Calculated properties

## ScGeNO2 (Imma)
HSE results
calculated min. direct gap: 2.526 eV
harmonic mean of the directional hole effective masses: 0.715 m₀

## InGeGaTe3 (P3m1)
LDA results
electronic density of states near the Fermi level (within about 0.2 eV): 0.392 states/eV per atom

## NiGa2Se4 (I-4)
r²SCAN results
calculated energy gap: 0.00 eV

## Na2AcScSe4 (P2/m)
mTASK results
electron effective mass: 0.89 m₀

## ScAuO2 (R-3m)
mBJ results
calculated energy gap: 2.34 eV

## Cu2HfP2 (P-3m1), at a pressure of 2 GPa
HSE results
calculated energy gap: 0.00 eV

## KCoO2 (P4/nmm)
r²SCAN results
remark: not the ground state; without LO-TO splitting
highest-frequency Γ mode without LO–TO splitting: 780 cm^-1

## Ca2IrH5 (I4mm)
r²SCAN results
formation energy per atom: -0.72 eV per atom

## CaSnPb3S5 (Imm2)
r²SCAN results
electron effective mass: 0.28 m₀

## ordered Ga0.5Al0.5BN2 (Amm2), (001) in-plane biaxial strain of -0.8%
GGA-PBEsol results
remark: without LO-TO splitting
highest-frequency Γ mode without LO–TO splitting: 951 cm^-1

## Ta3AlC2 MAX phase, at a pressure of 4 GPa
r²SCAN results
volumetric strain: -1.628 %

## LaCu2Au (P4/mmm), lattice fixed to that of LaPd2Au
GGA-PBEsol results
remark: without LO-TO splitting
highest-frequency Γ mode without LO–TO splitting: 163 cm^-1

## LaBrI2 (Cmcm), (010) in-plane biaxial strain of -1.5%
HSE06+D3 results
remark: without LO-TO splitting
highest-frequency Γ mode without LO–TO splitting: 170 cm^-1

## YSc2In3S6 (C2/m)
r²SCAN+rVV10 results
remark: doubtful
electron effective mass: 0.94 m₀

## CsRbK2I4 (P2/m), at 4 GPa
r²SCAN results
a-axis length: 8.306 Å
unit-cell edge length b: 4.727 Å
lattice constant c: 8.603 Å
crystallographic density D_x: 4.162 g/cm^3
⟨d_NN⟩: 3.357 Å
shortest bond length from Cs to its first coordination sphere: 3.561 Å

## TaNbMn (Imma)
GGA-PBEsol results
magnetic moment per atom: 0.22 μB/atom

## Mo2GaC (P63/mmc), on the lattice of Hf2GaC
GGA-PBEsol results
electronic density of states near the Fermi level (within about 0.2 eV): 0.797 states/eV per atom

## BaCuBi (P-6m2)
PET-OMAD-S (machine-learned potential) results
Hill shear modulus: 24.46 GPa
VRH Young's modulus: 60.84 GPa
elastic constant C11: 87.70 GPa
elastic constant C12: 36.21 GPa
elastic constant C13: 11.95 GPa
elastic constant C33: 69.07 GPa

## HfTaNbC3 (I4mm)
GGA-PBEsol results
electrical resistivity at 300 K: 20.2 uOhm cm

## Pb5Se7 (C2/m)
GGA-PBEsol results
remark: without LO-TO splitting
highest-frequency Γ mode without LO–TO splitting: 149 cm^-1

## Ga5P4As (I-4m2)
LDA results
cell volume per atom: 20.2 Å³/atom

## FrPtF6 (R-3m), (0001) in-plane biaxial strain of +2%
HSE03 results
remark: doubtful: the cell isn't fully relaxed
electronic density of states near the Fermi level (within about 0.2 eV): 0.701 states/eV per atom
ΔE vs. the undeformed cell: 0.193 meV/atom
direction-averaged in-plane stress σ_ip (positive for tension): 0.357 GPa

## ordered MnAl0.5In0.5 (P4/mmm)
PBEsol+DMFT results
largest persistent d-electron local moment in the paramagnet: 3.184 μ_B
instantaneous d-shell moment (maximum over sites): 3.406 μ_B

## Zn2Hg4Se5Te (P3m1), +3% biaxial strain in the (10-10) plane
Stillinger-Weber (force field) results
min. optical phonon freq. at Γ (imag. as negative): 22.72 cm^-1